First-principles data

When a freestanding sheet of V₂ZrTe₆ (C2/m) (1L nanosheet) is calculated with r2SCAN+D3(BJ), the formation energy is -0.5 eV/atom. We ran PET-OMat-S (machine-learned potential) on In₂Fe₈Zr₃Hf₃ (Cm) and found that its formation energy is -0.2 eV/atom. We ran PBEsol on Y4Cu3AgSe8 (P3m1) and found that its formation energy is -1.2 eV/atom. When rubidium orthosilicate (P-1) is calculated with PBEsol, the formation energy is -2.0 eV/atom. We ran r2SCAN on Ni₅Fe₄ (I4/mmm) and found that its formation energy is -0.1 eV/atom. We ran r2SCAN on Al₂Mg₂CaN₄ (Cm) and found that its formation energy is -1.3 eV/atom. We ran optPBE-vdW on PtTi₂Cu₈ (C2/m) (remark: doubtful: it includes the strain energy of another functional's geometry) and found that its formation energy is -0.1 eV/atom. When Zn₃Pt₂Pd₂Mn (Pmmm) is calculated with LDA (remark: doubtful: it includes the strain energy of another functional's geometry), the formation energy is -0.4 eV/atom. We ran PBEsol on Hg₂Cs₂Br₂ICl₃ (Pm) and found that its formation energy is -1.2 eV/atom. When Rh₃TiHfY (I4/mmm) is calculated with SCAN+rVV10 (remark: doubtful: it includes the strain energy of another functional's geometry), the formation energy is -1.0 eV/atom. We ran LDA on TiZrTe₃ (P2₁/m) (remark: doubtful: it includes the strain energy of another functional's geometry) and found that its formation energy is -0.8 eV/atom. We ran SevenNet-l3i5 (machine-learned potential) on TlY₂CsSe₄ (P-6m2) and found that its formation energy is -1.6 eV/atom. When beta-Mn-type Al₂Mo₃C is calculated with SCAN (remark: doubtful: it includes the strain energy of another functional's geometry), the formation energy is -0.2 eV/atom. When NiCaBa (P2₁/m) is calculated with PBEsol, the formation energy is -0.1 eV/atom. We ran SevenNet-l3i5 (machine-learned potential) on ZnLaGe₂ (Cmcm) and found that its formation energy is -0.6 eV/atom. We ran r2SCAN on NiCo₅PdMn (Amm2) and found that its formation energy is 0.0 eV/atom. We ran PET-OMat-S (machine-learned potential) on Al₂IrCr (Fm-3m) and found that its formation energy is -0.6 eV/atom. When Y₈Ge₅Sn (I-4) is calculated with HSE06, the formation energy is -1.0 eV/atom. When Pt₃CoSe₆ (R-3) is calculated with r2SCAN+rVV10, the formation energy is -0.3 eV/atom. We ran PET-MAD-S 1.6 (machine-learned potential) on AgLi₃Sr₄Te₄F₄ (I-42m) and found that its formation energy is -2.5 eV/atom. We ran r2SCAN on Al₃Cu₂Ta₃ (P3m1) and found that its formation energy is 0.0 eV/atom. We ran PBEsol on half-Heusler NiScSb (F-43m) and found that its formation energy is -0.9 eV/atom. When Cd₂RbKF₆ (Fm-3m) is calculated with r2SCAN+D3(BJ), the formation energy is -2.7 eV/atom. When VNb₂C₂ (P4/mbm) is calculated with LAK, the formation energy is -0.4 eV/atom. When Al₃Mn (P4₂/mnm) is calculated with PBEsol, the formation energy is -0.2 eV/atom. In the lab, Al3Mn (phase not stated) shows a formation enthalpy of -15.3 kcal/mol (298 K). When Mo₂Nb₃Ta₃ (R-3m) is calculated with LDA (remark: doubtful: it includes the strain energy of another functional's geometry), the formation energy is 0.0 eV/atom. We ran PET-MAD-S 1.6+D3(BJ) (machine-learned potential) on WLa₂N₄ (Fddd) and found that its formation energy is -1.5 eV/atom. We ran HSE06 on TaNa₂CsS₄ (I-42m) and found that its formation energy is -1.3 eV/atom. When Rh8Co (I4/mmm) is calculated with PBEsol (remark: not the ground state), the formation energy is 0.0 eV/atom. When GaNi₂P (P2₁/c) is calculated with MACE-MPA-0 (machine-learned potential), the formation energy is -0.5 eV/atom. When Sn4HgSe5 (C2/m) is calculated with r2SCAN, the formation energy is -0.3 eV/atom. When Au₂Mg₂Ba₂SiGe₃ (C2) is calculated with r2SCAN, the formation energy is -0.6 eV/atom.